optB88-vdW//r²SCAN+rVV10 gives the reaction [C6H6N]* + Si(OH)(OtBu)3 → OH* + [C6H6N]Si(OtBu)3* (Si(OH)(OtBu)3 = tris(tert-butoxy)(hydroxy)silane) at a full inhibitor layer of aniline (bound by aniline → C6H6N* + ½ H2; 1.9 per nm²) on bare Ru(0001) (1.57 nm² cell) (remark: not checked against measurements; an unconfirmed saddle) an apparent barrier (transition state vs. separated reactants) of -0.19 eV and a reaction barrier from the adsorbed state of 1.53 eV.
r²SCAN+rVV10 predicts that MoO2Cl2 adsorbed on a full inhibitor layer of butylsilane (bound by SiH3(nBu) → SiC4H11* + ½ H2; 5.6 per nm²) on clean (100) surface of TiN (1.78 nm² cell) (remark: not checked against measurements; it binds more strongly between the inhibitors) has a ΔE_ads for the molecularly adsorbed state (negative = stable) of -0.30 eV.
optB88-vdW//r²SCAN+rVV10 gives an inhibitor layer of (dimethylamino)trimethylsilane (bound by SiMe3(NMe2) + H* → SiC3H9* + C2H7N) on hydroxylated monoclinic HfO2(-111), with 2.3 terminal OH and 2.3 bridging OH per nm² (1.31 nm² cell) (remark: r2SCAN+rVV10 missed its lab check on layers' densities and losses) a saturation density of molecules, until sites are exhausted or further molecules bind over 0.5 eV more weakly than the first of 3.1 molecules per nm².
transition-state theory on rev-vdW-DF2//r²SCAN+rVV10 (no better than guessing on published processes) gives the initial uptake of bis(cyclopentadienyl)ruthenium with no inhibitor on bare Ru(0001) versus amorphous Si2N2O with 1.7 NH2, 3.4 OH and 3.4 NH per nm² (precursor at 10 Pa) (remark: this method missed its lab check on sticking probabilities; first steps on ideal surfaces, not a film's selectivity; one patch of a glass that a learned potential made; the limits are for a further step that takes 1 s or no time; the slab has a lower form; this approach missed its lab check on selectivity; uptake on Ru(0001) may be too high) a lower bound on the orders of magnitude by which uptake is faster on Ru(0001) than on Si2N2O at 150 °C of 21.5 and an upper estimate of log10 of the uptake rate on Ru(0001) relative to Si2N2O at 150 °C of 25.2.
r²SCAN+rVV10 gives MoOCl4 adsorbed on (110)-oriented W with a (2×1) superstructure of O in threefold hollows (one O per two surface W atoms) (1.13 nm² cell) (remark: a structure isn't fully relaxed; includes a rearrangement of the surface) an adsorption-induced dipole moment per cell, positive if its positive end points away from the surface of -0.56 e Å, a work function change ΔΦ on adsorption of 0.86 eV, a zero-point vibrational energy correction to E_ads of 0.02 eV and an entropy change on adsorption (harmonic approximation, 250 °C, 1 bar) of -204 J/(mol K).
r²SCAN+rVV10 gives tris(tert-butoxy)(hydroxy)silane adsorbed on a full inhibitor layer of (dimethylamino)trimethylsilane (bound by SiMe3(NMe2) + H* → SiC3H9* + C2H7N; 0.7 per nm²) on methyl-functionalized amorphous SiO2 (model of SiOCH) with 2.8 Si-CH3/nm² and 1.4 OH/nm² (1.45 nm² cell) (remark: one patch of a glass that a learned potential made; the slab may have a lower form) a nearest-neighbor distance from the molecule's H to surface O of 1.94 Å, a height of the precursor's Si relative to the undisturbed layer's topmost non-H atom of -0.2 Å and a net Bader charge of the adsorbed molecule of -0.01 e.
transition-state theory on HSE06-D3(BJ)//r²SCAN+rVV10 gives the reaction [C9H21NO3Si]H* + Ru(EtCp)2 → [C9H21NO3Si]Ru(EtCp)* + EtCpH (Ru(EtCp)2 = bis(ethylcyclopentadienyl)ruthenium) at a full inhibitor layer of (3-aminopropyl)triethoxysilane (bound by APTES → SiC9H22NO3* + H*; 1.7 per nm²), less one molecule per cell, on a-Si3N4 slab terminated by NH2 (4.3 nm⁻²) and NH (4.3 nm⁻²) (1.16 nm² cell, gas at 10 Pa) (remark: not checked against measurements; its edge-sharing tetrahedra may be unusually reactive; one patch of a glass that a learned potential made; the slab has a lower form; with estimated vibrations) a log₁₀ of the net reaction rate per surface site (s⁻¹) at 150 °C, side reactions ignored of -28.2, a log₁₀ of the net reaction rate per surface site (s⁻¹) at 250 °C, side reactions ignored of -22.9 and a log₁₀ of the net reaction rate per surface site (s⁻¹) at 350 °C, side reactions ignored of -19.5.
rev-vdW-DF2//r²SCAN+rVV10 gives the reaction Si-H* + MoOCl4 → Si-MoOCl3* + HCl on Si(100)(2×1) saturated with one NH2/H pair per dimer (all NH2 on one side of the row) (1.18 nm² cell) (remark: r2SCAN+rVV10 missed its lab check on barriers) an apparent barrier (transition state vs. separated reactants) of -0.29 eV.
transition-state theory on rev-vdW-DF2//r²SCAN+rVV10 gives tricarbonyl(trimethylenemethane)ruthenium adsorbed on a full inhibitor layer of HCOOH (bound by HCOOH → CHO2* + ½ H2; 6.7 per nm²), less one molecule per cell, on clean Cu(111) (1.48 nm² cell) (remark: not checked against measurements; with estimated vibrations) an activation energy of non-dissociative desorption at 250 °C (Arrhenius) of 0.53 eV, a log10 of the rate coefficient for molecular desorption in s⁻¹ at 150 °C of 11.2 and a log10 of the rate coefficient for molecular desorption in s⁻¹ at 250 °C of 12.5.
transition-state theory on optB88-vdW//r²SCAN+rVV10 predicts that the reaction Ge-H* + SiCl4 → Ge-Cl* + SiHCl3 on H/Si0.5Ge0.5(100)-(2×1) (two H per dimer, one on each atom) (1.22 nm² cell, gas at 10 Pa) (remark: r2SCAN+rVV10 missed its lab check on sticking probabilities; one random arrangement of the alloy) has a log₁₀ of the net reaction rate per surface site (s⁻¹) at 150 °C, side reactions ignored of -11.6, a log₁₀ of the net reaction rate per surface site (s⁻¹) at 250 °C, side reactions ignored of -9.3, a log₁₀ of the net reaction rate per surface site (s⁻¹) at 350 °C, side reactions ignored of -7.7 and a log₁₀ of the net reaction rate per surface site (s⁻¹) at 450 °C, side reactions ignored of -6.5.
transition-state theory on rev-vdW-DF2//r²SCAN+rVV10 predicts that the reaction AlCl3 → AlCl* + Cl* + Cl* at a full inhibitor layer of (dimethylamino)trimethylsilane (bound by SiMe3(NMe2) → SiC5H14N* + ½ H2; 2.0 per nm²), less one molecule per cell, on clean Mo(110) (1.54 nm² cell, gas at 10 Pa) (remark: not checked against measurements; an upper limit; with estimated vibrations) has a log₁₀ of the net reaction rate per surface site (s⁻¹) at 150 °C, side reactions ignored of 4.3, a log₁₀ of the net reaction rate per surface site (s⁻¹) at 250 °C, side reactions ignored of 4.3 and a log₁₀ of the net reaction rate per surface site (s⁻¹) at 350 °C, side reactions ignored of 4.3.